Simulation summary

MgPbSSe (P-6m2), neutral lead-on-selenium antisite defect, supercell size: 32 atoms by mTASK (remark: doubtful) => net spin moment of the cell 2.017 μB, largest spin moment on one atom 0.490 μB
Al3N2P (Cm), neutral vacant phosphorus site (site 1 of 2), supercell size: 36 atoms by PBEsol+D3 => net spin moment of the cell 0.974 μB, largest spin moment on one atom 0.254 μB
ordered In0.75Ga0.25As (P-4m2), zinc substituting for indium (site 3 of 3), 1/12 substitution by HSE (remark: doubtful) => net spin moment of the cell 0.000 μB, largest spin moment on one atom 0.000 μB
xifengite (Fe5Si3), gallium substituting for iron (15-fold site), 1/20 substitution by r²SCAN (remark: doubtful) => net spin moment of the cell 33.19 μB
RaSrHfSnO6 (F-43m), niobium substituting for hafnium, 1/4 substitution by GGA-PBEsol (remark: doubtful: the cell isn't fully relaxed) => net spin moment of the cell 0.998 μB, largest spin moment on one atom 0.696 μB
wurtzite GaN, platinum substituting for gallium, 1/18 substitution by r2SCAN+D3(BJ) => net spin moment of the cell 3 μB, largest spin moment on one atom 1.178 μB
hexagonal BN, iron substituting for boron, 1/24 substitution by N12 => net spin moment of the cell 1 μB, largest spin moment on one atom 0.888 μB
Cs3AgF4 (Immm), neutral Cs vacancy (6-fold site), 32-atom cell by GGA-PBEsol => net spin moment of the cell 1 μB, largest spin moment on one atom 0.177 μB
La2NiZnO6 (C2/m), neutral vacant lanthanum site, supercell size: 40 atoms by r2SCAN+rVV10 (remark: doubtful) => net spin moment of the cell 3 μB
AgMnO2 (C2/m), neutral Mn vacancy, 36-atom cell by SCAN+rVV10 (remark: not the ground state) => net spin moment of the cell 28.96 μB, largest spin moment on one atom 3.730 μB
tetragonal BaO2, hafnium substituting for barium, 1/16 substitution by r²SCAN (remark: doubtful: the cells may differ in a second way, such as a distortion that only some of them made, so their differences needn't come from the stated change) => net spin moment of the cell 2 μB, largest spin moment on one atom 0.664 μB
SrHOCl (P63mc), tellurium substituting for chlorine, 1/8 substitution by r²SCAN => net spin moment of the cell 1 μB, largest spin moment on one atom 0.505 μB
Mn2Cr3GaS8 (R-3m), iron substituting for manganese, 1/4 substitution by GGA-PBEsol (remark: doubtful: the moment doesn't fit the electron count, so bands are partly filled on this k-mesh) => net spin moment of the cell 0.843 μB, largest spin moment on one atom 3.851 μB
Ca3SiO (Imma), indium substituting for calcium (11-fold site), 1/18 substitution by r²SCAN (remark: doubtful) => net spin moment of the cell 0.999 μB
SiO2 (P6322), sodium substituting for silicon, 1/12 substitution by r²SCAN => net spin moment of the cell 3 μB, largest spin moment on one atom 0.639 μB
In2AlP3 (C222), neutral vacant phosphorus site (next to 1 Al and 3 In), supercell size: 24 atoms by optB88-vdW (remark: doubtful) => net spin moment of the cell 0.357 μB, largest spin moment on one atom 0.082 μB
MgZn2Se2Te (Imm2), Ag substituting for Mg, 1 in 5 by r²SCAN => net spin moment of the cell 1 μB, largest spin moment on one atom 0.202 μB
Be2ZnTe3 (Cc), neutral vacant beryllium site (site 2 of 2), supercell size: 36 atoms by r²SCAN (remark: doubtful: the moment doesn't fit the electron count, so bands are partly filled on this k-mesh) => net spin moment of the cell 1.222 μB, largest spin moment on one atom 0.115 μB
MnTiF6 (Fm-3m), neutral vacant manganese site, supercell size: 32 atoms by GGA-PBEsol => net spin moment of the cell 13 μB, largest spin moment on one atom 3.704 μB
Ba8Sb4OH2 (I4/mmm), neutral vacant hydrogen site, supercell size: 30 atoms by optB86b-vdW => net spin moment of the cell 1 μB, largest spin moment on one atom 0.031 μB
Zr2Sn2S3Se5 (P3m1), neutral tin-on-sulfur antisite defect (site 3 of 3), supercell size: 36 atoms by r²SCAN (remark: doubtful: the moment doesn't fit the electron count, so bands are partly filled on this k-mesh) => net spin moment of the cell 2.47 μB, largest spin moment on one atom 0.740 μB
chalcopyrite-type ZnSnP2, tantalum substituting for tin, 1/8 substitution by MS1 => net spin moment of the cell 1 μB, largest spin moment on one atom 0.536 μB
Ba4AsSe2Cl (P2/m), silicon substituting for arsenic, 1/4 substitution by r2SCAN+D3(BJ) => net spin moment of the cell 1 μB, largest spin moment on one atom 0.546 μB
LiNbO3-type ZnSnO3 (R3c), Co substituting for Sn, 1 in 8 by r²SCAN => net spin moment of the cell 5 μB, largest spin moment on one atom 3.178 μB